Relaxed structures from a DFT study of interstitial H at the coincidence interface of Al-terminated θ-CuAl2(001) with Ta-terminated WC-type TaN(0001)

They can include metastable forms and reference structures, such as a clean host or a free molecule. Learned potentials proposed many of the starting structures, and made any amorphous part.

A slab (Al62Cu31HN45Ta60), relaxed in r2SCAN with the first 48 atoms held:
199
Lattice="6.0007 6.0007 0 -12.0015 6.0007 0 0 0 35.52" pbc="T T F"
N 1.68 2.054 13.746
N -9.531 5.256 13.701
N -1.928 5.659 13.749
N 5.671 6.046 13.747
N -4.745 6.469 13.737
N -7.523 7.259 13.728
N -5.535 9.249 13.729
N -1.137 2.862 13.8
N -3.934 3.651 13.75
N 3.668 4.057 13.757
N -6.737 4.447 13.77
N 0.883 4.844 13.791
N 2.879 6.842 13.792
N 0.071 7.654 13.776
N -2.721 8.462 13.771
Ta -2.366 4.076 15.233
Ta -5.137 4.861 15.187
Ta -7.973 5.676 15.172
Ta -0.339 6.023 15.22
Ta -10.721 6.429 15.155
Ta -3.154 6.846 15.186
Ta 1.687 8.048 15.224
Ta -8.712 8.436 15.191
Ta -3.969 9.682 15.174
Ta -6.727 10.421 15.196
Ta -1.525 1.22 15.271
Ta 0.488 3.234 15.269
Ta 2.478 5.23 15.32
Ta -5.948 7.657 15.251
Ta -1.124 8.832 15.311
Cu -6.841 4.748 17.242
Cu -3.059 8.53 17.239
Cu -9.945 7.494 17.337
Cu -5.804 11.642 17.342
Cu -2.603 2.602 17.419
Cu -0.912 4.29 17.423
Al -4.739 3.614 17.632
Al -9.335 5.018 17.601
Al -1.927 6.425 17.613
Al -4.758 6.456 17.589
Al 0.818 6.852 17.598
Al -8.035 9.699 17.561
Al -7.471 7.071 17.698
Al -5.394 9.16 17.7
Al -0.283 1.967 17.804
Al 1.44 4.119 17.8
Al 3.557 6.237 17.795
Al -1.16 8.836 18.72
Ta -1.534 1.257 6.513
Ta 0.467 3.257 6.513
Ta -2.331 4.054 6.514
Ta -5.13 4.853 6.507
Ta 2.467 5.257 6.514
Ta -7.932 5.655 6.5
Ta -0.331 6.055 6.515
Ta -10.735 6.458 6.503
Ta -3.13 6.854 6.507
Ta -5.932 7.655 6.5
Ta 1.67 8.055 6.515
Ta -8.734 8.458 6.504
Ta -1.129 8.854 6.508
Ta -3.931 9.655 6.5
Ta -6.734 10.458 6.504
N 1.665 2.059 7.98
N -1.133 2.856 7.989
N -3.932 3.654 7.987
N 3.666 4.059 7.981
N -6.732 4.454 7.979
N 0.868 4.857 7.99
N -9.534 5.257 7.973
N -1.931 5.655 7.987
N 5.665 6.059 7.98
N -4.732 6.455 7.978
N 2.868 6.856 7.99
N -7.534 7.258 7.973
N 0.069 7.655 7.988
N -2.731 8.455 7.979
N -5.534 9.258 7.973
Ta -1.528 1.251 9.416
Ta 0.472 3.252 9.415
Ta -2.326 4.05 9.414
Ta -5.126 4.849 9.405
Ta 2.473 5.251 9.417
Ta -7.927 5.65 9.396
Ta -0.326 6.05 9.416
Ta -10.729 6.452 9.398
Ta -3.125 6.85 9.405
Ta -5.927 7.651 9.397
Ta 1.674 8.05 9.416
Ta -8.729 8.452 9.401
Ta -1.125 8.849 9.409
Ta -3.926 9.65 9.396
Ta -6.729 10.452 9.401
N -9.531 5.253 10.846
N 1.668 2.058 10.859
N -1.13 2.853 10.879
N -3.93 3.651 10.87
N 3.667 4.057 10.863
N -6.73 4.449 10.861
N 0.871 4.853 10.88
N -1.928 5.653 10.87
N 5.666 6.056 10.86
N -4.731 6.454 10.858
N 2.871 6.853 10.88
N -7.53 7.255 10.851
N 0.071 7.653 10.875
N -2.726 8.454 10.861
N -5.531 9.254 10.851
Ta -1.528 1.252 12.337
Ta 0.471 3.251 12.336
Ta -2.327 4.05 12.325
Ta -5.129 4.849 12.31
Ta 2.473 5.251 12.34
Ta -7.926 5.649 12.295
Ta -0.324 6.051 12.329
Ta -10.73 6.453 12.293
Ta -3.126 6.852 12.31
Ta -5.928 7.652 12.303
Ta 1.673 8.048 12.329
Ta -8.728 8.453 12.305
Ta -1.126 8.85 12.333
Ta -3.925 9.65 12.295
Ta -6.73 10.452 12.306
Cu -3.773 1.969 19.349
Cu -9.135 8.395 19.316
Cu -6.728 10.838 19.304
Cu -0.324 5.451 19.366
Cu -6.322 5.253 19.45
Cu -3.548 7.998 19.461
Al -2.286 3.944 19.869
Al -10.621 6.295 19.887
Al -1.505 1.141 20.375
Al 0.535 3.174 20.396
Al -5.465 9.153 20.641
Al -2.67 10.326 20.618
Al -5.527 3.129 20.723
Al 3.39 4.295 20.689
Al -4.25 5.957 20.677
Al 1.534 6.121 20.744
Al -7.382 7.199 20.66
Al -1.462 7.211 20.769
Cu -9.508 8.079 21.631
Cu -6.424 11.225 21.638
Cu -3.457 2.19 21.723
Cu -0.547 5.123 21.741
Cu -6.502 5.168 21.828
Cu -3.507 8.165 21.855
Al 0.446 1.25 22.776
Al -4.386 4.233 22.847
Al -7.437 9.154 22.842
Al -1.449 3.139 22.928
Al 1.534 4.173 22.882
Al 3.474 6.142 22.893
Al -8.573 6.06 22.956
Al -2.543 6.12 23.004
Al -5.546 7.229 23.006
Al 0.432 7.176 23.022
Al -1.494 9.104 22.986
Al -4.501 10.166 23.065
Cu -9.461 8.156 24.045
Cu -3.529 2.231 24.108
Cu -6.529 11.245 24.077
Cu -6.368 5.063 24.215
Cu -0.479 5.154 24.233
Cu -3.549 8.182 24.343
Cu -5.963 8.989 24.919
Al -10.504 6.208 25.114
Al -1.459 1.191 25.244
Al 0.572 3.067 25.161
Al 3.586 4.081 25.269
Al -8.505 4.302 25.279
Al 1.637 6.007 25.31
Al -7.547 7.052 25.297
Al -4.202 4.47 25.511
Al -0.129 8.563 25.48
Cu -1.91 3.628 25.555
Al -2.128 6.563 25.58
Al -4.88 7.039 26.178
Cu -3.701 2.115 26.466
Cu -6.401 5.095 26.605
Cu -6.305 11.224 26.65
Cu -9.366 7.99 26.711
Cu -4.298 9.424 26.73
Al -0.453 4.922 27.023
Al -6.782 8.888 27.336
Al 0.199 1.781 27.501
Al 1.996 4.163 27.483
Al -10.099 5.696 27.706
Al 3.741 6.279 27.652
Al -3.022 5.386 27.904
Al -1.211 7.414 28.004
Al -2.083 9.922 27.985
H -7.023 10.567 28.004
Al -5.135 3.391 28.095
Al 1.239 6.663 28.115
Al -2.097 2.959 28.157
Al -7.751 6.647 28.152
Al -3.794 7.888 28.615
Al -5.474 5.85 28.991
